DFT results

cubic V$_3$Ru in Fm-3m, (110)-oriented surface, 4.2 Å thick film
functional: mBEEF
remark: doubtful
near-Fermi-level density of states (DOS, window half-width ≈ 0.2 eV): 0.998 states/eV per atom

TiNbNi2Zn2 in P-3m1, (10-10) surface, 14.7 Å film
functional: N12
near-Fermi-level density of states (DOS, window half-width ≈ 0.2 eV): 0.762 states/eV per atom

tetragonal La$_5$NS$_4$ in I4/mmm
functional: r2SCAN+SOC
near-Fermi-level density of states (DOS, window half-width ≈ 0.2 eV): 0.444 states/eV per atom

orthorhombic RhGeO$_4$ in Cmmm
functional: vdW-DF3-opt1
near-Fermi-level density of states (DOS, window half-width ≈ 0.2 eV): 0.483 states/eV per atom